Simulation summary

[GAM] TaMo2CN2 (P-6m2), (11-20) facet, 7.2 Å thick layer: electron work function = 4.30 eV
[DFT-PBEsol] Ti2Ga3 (P4/m), (100) facet, 9.3 Å thick layer: electron work function = 4.07 eV
[DFT-PBEsol] Mg2Y2Cu (Ibam), (010) facet, 13.5 Å thick layer: electron work function = 2.98 eV
[r2SCAN+rVV10] LaTiNi2Ge2 (P-3m1), (11-20) facet, 8.2 Å thick layer: electron work function = 3.96 eV
[HSE03] SrPd2GaSi (P4/nmm), (100) facet, 4.3 Å thick layer: electron work function = 3.36 eV
[DFT-PBEsol] Ir3Zn2Ga (Cmmm), (010) surface, 12.7 Å film: electron work function = 5.14 eV
[DFT-PBEsol] MnCuGa (P-6m2), (11-20) surface, 8.1 Å film: electron work function = 4.65 eV
[DFT-r2SCAN] Ti6MnP2 (P-62m), (10-10) facet, 11.7 Å thick layer (remark: doubtful): electron work function = 3.58 eV